Calculated properties

SrPd2In5 [Immm] | r²SCAN | T_c assuming an effective Coulomb repulsion μ* of 0.10 0.00 K | T_c assuming an effective Coulomb repulsion μ* of 0.16 0.00 K
LaYAs2O8 [I-4, No. 82] | r²SCAN | u_rms of O along c at 298 K 0.086 Å | u_rms of O perpendicular to c at 298 K 0.084 Å